Simulation summary

crystal & symmetry & system & functional & result \\
\hline
PdNiGeSi & P2$_1$, No. 4 & - & DFT-r2SCAN & a 4.563 angstrom; b 4.379 angstrom; lattice parameter c 5.689 angstrom; mass per unit volume 7.773 g/cc; average nearest-neighbor distance ⟨d$_{NN}$⟩ 2.375 angstrom; β (conventional cell) 92.54 deg \\
NaBeAs (11$\bar{2}$0) surface & P6$_3$/mmc, No. 194 & 3.8 Å film & HSEsol & IP 4.65 eV \\